First-principles data

r²SCAN on r²SCAN+rVV10 geometries run on vitreous CaMgSi2O6, reaction Ca-O + H2 → Ca-H + H-O of one molecule with one Ca-O bond, min. found across such bonds (remark: barely checked against measurements; a learned potential made the glass; probably about 0.2 eV too low, to judge by coupled cluster on molecules; the search is unsure in glasses with a metal; the attacked bond doesn't fully break) finished: transition-state energy (relative to the free gas and the empty glass) = 1.01 eV
r²SCAN on r²SCAN+rVV10 geometries run on amorphous SiO2 of ordinary density, built by bond switching, reaction Si-O + HBr → Si-Br + H-O of one molecule with one Si-O bond, at one 1.61 Å bond picked as typical, with the attacked Si bonded to 4 O, and the leaving O to 2 Si at an angle of 146° to the bond (remark: barely checked against measurements; the glass is a bond-switching model; probably about 0.2 eV too low, to judge by coupled cluster on molecules; the attacked bond doesn't fully break) finished: transition-state energy (relative to the free gas and the empty glass) = 2.45 eV, activation barrier (from the molecule's lowest state beside the bond) = 1.01 eV
rev-vdW-DF2 on r²SCAN+rVV10 geometries run on vitreous GeSe2, reaction Ge-Se + HCl → Ge-Cl + H-Se of one molecule with one Ge-Se bond, 3 typical bonds, averaged (remark: barely checked against measurements; a learned potential made the glass; probably about 0.2 eV too low, to judge by coupled cluster on molecules) finished: transition-state energy (relative to the free gas and the empty glass) = 0.82 eV, activation barrier (from the molecule's lowest state beside the bond) = 0.73 eV
PBE0-D3(BJ) on r²SCAN+rVV10 geometries run on vitreous TiO2, reaction Ti-O + H2S → Ti-SH + H-O of one molecule with one Ti-O bond, 2 typical bonds, averaged (remark: barely checked against measurements; a learned potential made the glass; probably about 0.2 eV too low, to judge by coupled cluster on molecules; the search is unsure in glasses with a metal; many such bonds gave no path; the molecule may have easier ways to react; at some sites the attacked bond doesn't fully break; at some sites it includes a lasting rearrangement of the glass) finished: transition-state energy (relative to the free gas and the empty glass) = 3.19 eV